## Al2LaMgPt2 (P-3m1, no. 164), (11-20) face, 8.8 Å slab
MACE-MPA-0 (machine-learned potential) results
surface energy σ: 1.1 J/m2

## GePtRh (F-43m, no. 216), (110) face, 10.1 Å slab
r²SCAN results
surface energy σ: 1.7 J/m2